[r²SCAN+U+rVV10] TlVAsI₆ in P312: mean Bader basin volume (Tl) = 32.6 Å³, mean Bader basin volume (V) = 13.3 Å³, mean Bader basin volume (As) = 18.5 Å³, mean Bader basin volume (I) = 46.5 Å³
[r²SCAN] K₃Mg₂ZnF₉ in P3̄m1: mean Bader basin volume (K) = 17.1 Å³, mean Bader basin volume (Mg) = 4.4 Å³, mean Bader basin volume (Zn) = 8.3 Å³, mean Bader basin volume (F) = 13.8 Å³
[r²SCAN] EuMoO₄Cl in P1̄: mean Bader basin volume (Eu) = 15.3 Å³, mean Bader basin volume (Mo) = 11.0 Å³, mean Bader basin volume (O) = 16.7 Å³, mean Bader basin volume (Cl) = 31.7 Å³
[r²SCAN+U] Mn5SnO8 in P1: mean Bader basin volume (Mn) = 9.4 Å³, mean Bader basin volume (Sn) = 13.4 Å³, mean Bader basin volume (O) = 13.2 Å³